Calculated properties

scalar-relativistic r²SCAN run on an isolated pair of neutral Ga and Y atoms, lowest electronic state found, spin-unrestricted finished: expectation value of the total spin-squared operator S² at r = 0.3 Å = 2.00, expectation value of the total spin-squared operator S² at r = 0.35 Å = 2.00, expectation value of the total spin-squared operator S² at r = 0.4 Å = 2.01, expectation value of the total spin-squared operator S² at r = 0.45 Å = 2.01, expectation value of the total spin-squared operator S² at r = 0.5 Å = 2.01, expectation value of the total spin-squared operator S² at r = 0.6 Å = 6.02
scalar-relativistic r²SCAN run on isolated neutral Y–I atom pair, most stable electronic state found within the spin-unrestricted approach finished: expectation value of the total spin-squared operator S² at r = 0.35 Å = 2.11, expectation value of the total spin-squared operator S² at r = 0.4 Å = 0.00, expectation value of the total spin-squared operator S² at r = 0.45 Å = 0.00, expectation value of the total spin-squared operator S² at r = 0.5 Å = 6.02, expectation value of the total spin-squared operator S² at r = 0.6 Å = 0.00, expectation value of the total spin-squared operator S² at r = 0.7 Å = 0.00
scalar-relativistic r²SCAN run on isolated neutral Be–Au atom pair, most stable electronic state found within the spin-unrestricted approach finished: expectation value of the total spin-squared operator S² at r = 1.6 Å = 0.76, expectation value of the total spin-squared operator S² at r = 1.8 Å = 0.76
scalar-relativistic r²SCAN run on an isolated pair of neutral In and Cs atoms, lowest electronic state found, spin-unrestricted finished: expectation value of the total spin-squared operator S² at r = 0.8 Å = 2.50, expectation value of the total spin-squared operator S² at r = 0.9 Å = 2.01, expectation value of the total spin-squared operator S² at r = 1 Å = 2.02, expectation value of the total spin-squared operator S² at r = 1.1 Å = 2.02, expectation value of the total spin-squared operator S² at r = 1.2 Å = 2.02, expectation value of the total spin-squared operator S² at r = 1.3 Å = 2.02
scalar-relativistic r²SCAN run on isolated neutral Br–Cd atom pair, most stable electronic state found within the spin-unrestricted approach finished: expectation value of the total spin-squared operator S² at r = 1.3 Å = 0.75, expectation value of the total spin-squared operator S² at r = 1.4 Å = 0.75, expectation value of the total spin-squared operator S² at r = 1.5 Å = 0.75, expectation value of the total spin-squared operator S² at r = 1.6 Å = 0.75, expectation value of the total spin-squared operator S² at r = 1.8 Å = 0.75, expectation value of the total spin-squared operator S² at r = 2 Å = 0.75
scalar-relativistic r²SCAN run on isolated neutral Y–Pd atom pair, most stable electronic state found within the spin-unrestricted approach finished: expectation value of the total spin-squared operator S² at r = 1.3 Å = 0.77, expectation value of the total spin-squared operator S² at r = 1.4 Å = 0.76, expectation value of the total spin-squared operator S² at r = 1.5 Å = 0.76, expectation value of the total spin-squared operator S² at r = 1.6 Å = 0.76, expectation value of the total spin-squared operator S² at r = 1.8 Å = 0.76, expectation value of the total spin-squared operator S² at r = 2 Å = 0.77
scalar-relativistic r²SCAN run on isolated neutral Sc–Bi atom pair, most stable electronic state found within the spin-unrestricted approach finished: expectation value of the total spin-squared operator S² at r = 2.2 Å = 0.00, expectation value of the total spin-squared operator S² at r = 2.4 Å = 0.00
scalar-relativistic r²SCAN run on isolated neutral I–Au atom pair, most stable electronic state found within the spin-unrestricted approach finished: expectation value of the total spin-squared operator S² at r = 1.5 Å = 0.00, expectation value of the total spin-squared operator S² at r = 1.6 Å = 0.00, expectation value of the total spin-squared operator S² at r = 1.8 Å = 0.00, expectation value of the total spin-squared operator S² at r = 2 Å = 0.00, expectation value of the total spin-squared operator S² at r = 2.2 Å = 0.00, expectation value of the total spin-squared operator S² at r = 2.4 Å = 0.00
scalar-relativistic r²SCAN run on isolated neutral H–Sc atom pair, most stable electronic state found within the spin-unrestricted approach finished: expectation value of the total spin-squared operator S² at r = 0.25 Å = 2.03, expectation value of the total spin-squared operator S² at r = 0.3 Å = 2.01, expectation value of the total spin-squared operator S² at r = 0.35 Å = 2.01, expectation value of the total spin-squared operator S² at r = 0.4 Å = 0.00, expectation value of the total spin-squared operator S² at r = 0.45 Å = 0.00, expectation value of the total spin-squared operator S² at r = 0.5 Å = 0.00
scalar-relativistic r²SCAN run on isolated neutral Cl–Xe atom pair, most stable electronic state found within the spin-unrestricted approach finished: expectation value of the total spin-squared operator S² at r = 0.25 Å = 1.55, expectation value of the total spin-squared operator S² at r = 0.3 Å = 3.75, expectation value of the total spin-squared operator S² at r = 0.35 Å = 3.75, expectation value of the total spin-squared operator S² at r = 0.4 Å = 0.76, expectation value of the total spin-squared operator S² at r = 0.45 Å = 0.76, expectation value of the total spin-squared operator S² at r = 0.5 Å = 3.76
scalar-relativistic r²SCAN run on an isolated pair of neutral Cl and Br atoms, lowest electronic state found, spin-unrestricted finished: expectation value of the total spin-squared operator S² at r = 0.2 Å = 2.00, expectation value of the total spin-squared operator S² at r = 0.25 Å = 2.00, expectation value of the total spin-squared operator S² at r = 0.3 Å = 2.00, expectation value of the total spin-squared operator S² at r = 0.35 Å = 2.00, expectation value of the total spin-squared operator S² at r = 0.4 Å = 2.01, expectation value of the total spin-squared operator S² at r = 0.45 Å = 2.00
scalar-relativistic r²SCAN run on an isolated pair of neutral He and Tl atoms, lowest electronic state found, spin-unrestricted finished: expectation value of the total spin-squared operator S² at r = 0.8 Å = 0.75, expectation value of the total spin-squared operator S² at r = 0.9 Å = 0.75, expectation value of the total spin-squared operator S² at r = 1 Å = 0.75, expectation value of the total spin-squared operator S² at r = 1.1 Å = 0.75, expectation value of the total spin-squared operator S² at r = 1.2 Å = 0.75, expectation value of the total spin-squared operator S² at r = 1.3 Å = 0.75
scalar-relativistic r²SCAN run on an isolated pair of neutral P and Co atoms, lowest electronic state found, spin-unrestricted finished: expectation value of the total spin-squared operator S² at r = 0.2 Å = 0.00, expectation value of the total spin-squared operator S² at r = 0.25 Å = 2.01, expectation value of the total spin-squared operator S² at r = 0.3 Å = 2.01, expectation value of the total spin-squared operator S² at r = 0.35 Å = 2.01, expectation value of the total spin-squared operator S² at r = 0.4 Å = 2.00, expectation value of the total spin-squared operator S² at r = 0.45 Å = 2.00
scalar-relativistic r²SCAN run on isolated neutral S–Pb atom pair, most stable electronic state found within the spin-unrestricted approach finished: expectation value of the total spin-squared operator S² at r = 0.3 Å = 2.00, expectation value of the total spin-squared operator S² at r = 0.35 Å = 2.00, expectation value of the total spin-squared operator S² at r = 0.4 Å = 2.00, expectation value of the total spin-squared operator S² at r = 0.45 Å = 6.01, expectation value of the total spin-squared operator S² at r = 0.5 Å = 2.04, expectation value of the total spin-squared operator S² at r = 0.6 Å = 2.00
scalar-relativistic r²SCAN run on isolated neutral Ne–Te atom pair, most stable electronic state found within the spin-unrestricted approach finished: expectation value of the total spin-squared operator S² at r = 1.1 Å = 0.00, expectation value of the total spin-squared operator S² at r = 1.2 Å = 0.00, expectation value of the total spin-squared operator S² at r = 1.3 Å = 0.00, expectation value of the total spin-squared operator S² at r = 1.4 Å = 0.00, expectation value of the total spin-squared operator S² at r = 1.5 Å = 0.00, expectation value of the total spin-squared operator S² at r = 1.6 Å = 0.00
scalar-relativistic r²SCAN run on an isolated pair of neutral Be and Ir atoms, lowest electronic state found, spin-unrestricted finished: expectation value of the total spin-squared operator S² at r = 0.15 Å = 0.75, expectation value of the total spin-squared operator S² at r = 0.2 Å = 0.75, expectation value of the total spin-squared operator S² at r = 0.25 Å = 0.75, expectation value of the total spin-squared operator S² at r = 0.3 Å = 0.75, expectation value of the total spin-squared operator S² at r = 0.35 Å = 0.75, expectation value of the total spin-squared operator S² at r = 0.4 Å = 0.75